Calculated properties

ordered Zr0.125Ti0.875N (Fm-3m, cubic) was studied in DFT (r2SCAN), where its Zr RMS displacement per axis at 298 K equals 0.049 Å, its Ti RMS displacement per axis at 298 K equals 0.060 Å and its N RMS displacement per axis at 298 K equals 0.058 Å.
Sr3Cr2Ge3O12 (Ia-3d) was studied in r²SCAN+U, where its Sr RMS displacement per axis at 298 K equals 0.072 Å, its Cr RMS displacement per axis at 298 K equals 0.058 Å, its Ge RMS displacement per axis at 298 K equals 0.058 Å and its O RMS displacement per axis at 298 K equals 0.073 Å.
Within r²SCAN+U, LiFeSe4O10 (Pnc2) is found to have a Li RMS displacement per axis at 298 K of 0.138 Å, a Fe RMS displacement per axis at 298 K of 0.083 Å, a Se RMS displacement per axis at 298 K of 0.087 Å and an O RMS displacement per axis at 298 K of 0.112 Å.
Nb3Sb2Te5 (I-43m, cubic) was studied in DFT (r2SCAN), where its Nb RMS displacement per axis at 298 K equals 0.058 Å, its Sb RMS displacement per axis at 298 K equals 0.069 Å and its Te RMS displacement per axis at 298 K equals 0.069 Å.
type-IV clathrate Si (P6/mmm) was studied in DFT (r2SCAN), where its Si RMS displacement per axis at 298 K equals 0.079 Å.
Ca4IrO6 (R-3c, rhombohedral) was studied in DFT (r2SCAN), where its Ca RMS displacement per axis at 298 K equals 0.082 Å, its Ir RMS displacement per axis at 298 K equals 0.058 Å and its O RMS displacement per axis at 298 K equals 0.088 Å.
S3Tl2Zr (P2_1/m, monoclinic) was studied in r²SCAN+rVV10, where its Tl RMS displacement per axis at 298 K equals 0.155 Å, its Zr RMS displacement per axis at 298 K equals 0.099 Å and its S RMS displacement per axis at 298 K equals 0.108 Å.
CrGaO6Pd (P4_2nm, tetragonal) was studied in DFT (r2SCAN), where its Pd RMS displacement per axis at 298 K equals 0.048 Å, its Ga RMS displacement per axis at 298 K equals 0.062 Å, its Cr RMS displacement per axis at 298 K equals 0.058 Å and its O RMS displacement per axis at 298 K equals 0.069 Å.
iron tetraboride (FeB4) (Pnnm, orthorhombic) was studied in DFT (r2SCAN), where its Fe RMS displacement per axis at 298 K equals 0.050 Å and its B RMS displacement per axis at 298 K equals 0.062 Å.
Within DFT (r2SCAN), GeO6SbSc (P4_2nm, tetragonal) is found to have a Sc RMS displacement per axis at 298 K of 0.062 Å, a Ge RMS displacement per axis at 298 K of 0.054 Å, a Sb RMS displacement per axis at 298 K of 0.050 Å and an O RMS displacement per axis at 298 K of 0.070 Å.
CuF6GaK (P2_1/c, monoclinic) was studied in DFT (r2SCAN), where its K RMS displacement per axis at 298 K equals 0.158 Å, its Cu RMS displacement per axis at 298 K equals 0.099 Å, its Ga RMS displacement per axis at 298 K equals 0.087 Å and its F RMS displacement per axis at 298 K equals 0.124 Å.
ordered Ga0.125Al0.875N (Cm, monoclinic) was studied in DFT (r2SCAN), where its Ga RMS displacement per axis at 298 K equals 0.055 Å, its Al RMS displacement per axis at 298 K equals 0.056 Å and its N RMS displacement per axis at 298 K equals 0.058 Å.